crystal & symmetry & measured & method & result \\
\hline
InSc2KSe4 & P63/mmc & - & HSE & calculated Eg (direct) 2.32 eV \\
Al2NaF7 & Imma & - & r²SCAN & ρ 2.90 g/cc; ΔE vs. competing phases 16 meV/atom; cohesive energy of the solid 5.14 eV/atom \\
PbBaSi2O6 & Cmcm & - & r²SCAN & total magnetic moment per atom 0.00 μ_B/atom \\
Si6C8N3F15 & P3 & - & r2SCAN+rVV10 & modulus of rigidity (G) 33 GPa; elastic modulus (E) 83 GPa \\
YSbO3 & R-3 & - & r2SCAN+U & ρ 4.52 g/cc; ΔE vs. competing phases 144 meV/atom \\
K2BaSn4 & I41md & - & GGA-PBE & total magnetic moment per atom 0.00 μ_B/atom \\
Sb2O5 & Cc & Sb2O5 (C2/c): density = 6.7 g/cm³ & GGA-PBEsol & ρ 4.59 g/cc \\
Mg2Gd & Fd-3m & - & r²SCAN & bulk modulus B 42 GPa \\